First-principles data

- NdP5 [P2_1/m, #11]: r2SCAN elastic stiffness constant C44 35.1 GPa, elastic stiffness constant C55 35.7 GPa, elastic stiffness constant C66 40.4 GPa, elastic stiffness constant C15 -20.9 GPa, elastic stiffness constant C25 -3.1 GPa, elastic stiffness constant C35 -12.6 GPa
- Sc3NiIr [Pmmn, #59]: r2SCAN ε2 at 0.5 eV excluding the intraband (Drude) term 56, ε2 at 0.75 eV excluding the intraband (Drude) term 31, ε2 at 1 eV excluding the intraband (Drude) term 26, ε2 at 1.25 eV excluding the intraband (Drude) term 25, ε2 at 1.5 eV excluding the intraband (Drude) term 24, ε2 at 2 eV excluding the intraband (Drude) term 19
- Sc2CBr2 [P-3m1, #164]: r2SCAN+rVV10 shifted to the HSE06 gap long-wavelength limit of the optical refractive index n∞ 2.67, clamped-ion dielectric permittivity ε(∞) 7.11, index of refraction at 589 nm 3.52, optical birefringence (λ → ∞) 0.260, Δn(589 nm) 1.102, direct absorption onset at α = 1 μm⁻¹ 2.01 eV
- C8H6CrO4 [P-1, #2]: HSE06 calculated bandgap 4.1 eV